First-principles data

| formula | space group | method | remark | formation enthalpy [eV atom⁻¹] |
|---|---|---|---|---|
| intermetallic PdRh2Zn | No. 119 | SCAN+rVV10 | - | -0.18 |
| InGa5As6 (indium gallium arsenide) | No. 157 | PET-OMat-S (machine-learned potential) | - | -0.31 |
| intermetallic Hf2PdGa | No. 225 | vdW-DF3-opt2 | - | -0.46 |
| CuAgV2O6 (copper silver vanadium oxide) | No. 146 | r²SCAN | - | -1.85 |
| Cu2In2Te3S | C2 | GGA-PBEsol | - | -0.28 |
| IrInO4 (iridium indium oxide) | No. 14 | r²SCAN | - | -1.21 |
| MgCuZn2Se4 (magnesium copper zinc selenide) | No. 121 | r²SCAN | - | -0.77 |
| HfSn2SiO8 | No. 44 | r²SCAN | - | -2.48 |
| spinel Ga2ZnO4 | No. 227 | r²SCAN+rVV10 | - | -2.07 |
| ordered Cs0.5Rb0.5MgP | No. 99 | r²SCAN | - | -0.78 |
| La2AsS | No. 123 | r²SCAN | - | -2.18 |
| intermetallic HfAuCd2 | No. 216 | DFT-LDA | - | -0.22 |
| NaK2Br3 | I4/mmm | SCAN | doubtful: it includes the strain energy of another functional's geometry | -1.99 |
| ZnIn3AsTe4 | P1 | HSE | - | -0.47 |
| intermetallic CoCu8 | No. 139 | HSE | - | 0.00 |
| ordered Mg0.4Zn0.6Se0.8Te0.2 | No. 44 | SevenNet-0 (machine-learned potential) | - | -0.86 |
| RhPdCu6 | P4/mmm | GAM | - | -0.04 |
| IrAl3 | P2/c | PET-OMat-S (machine-learned potential) | - | -0.48 |
| Rb2LuInI6 | Fm-3m | PET-MAD-S 1.6 (machine-learned potential) | - | -1.52 |
| YZnIn2 | P4/mmm | GGA-PBEsol | - | -0.43 |
| intermetallic IrRh2Al4 | No. 65 | mBEEF | - | -1.05 |
| Tl3BiTe4 (thallium bismuth telluride) | No. 139 | r²SCAN | - | -0.25 |
| AlBiSe (aluminum bismuth selenide) | No. 11 | DFT-LDA | doubtful: it includes the strain energy of another functional's geometry | -0.38 |
| NaKAuP | Ama2 | DFT-LDA | - | -0.46 |
| Zr2Pt2Se7Te | P3m1 | r²SCAN+D3(BJ) | - | -0.99 |
| MgHfIr2 | Fm-3m | RPA@r²SCAN | - | -0.86 |
| Al2GaPdIr2Ti3 | No. 38 | r²SCAN | - | -0.87 |
| intermetallic NiAu4Cd | No. 123 | HSE | - | -0.01 |
| intermetallic WRu2Zn | No. 123 | HSE | - | -0.18 |
| intermetallic Cu2Al3 | No. 164 | r²SCAN | - | -0.20 |
| CdSnCl6 (cadmium tin chloride) | No. 148 | SevenNet-l3i5 (machine-learned potential) | - | -0.96 |
| Y3NiZn2Al3 | P-62m | TM | doubtful: it includes the strain energy of another functional's geometry | -0.52 |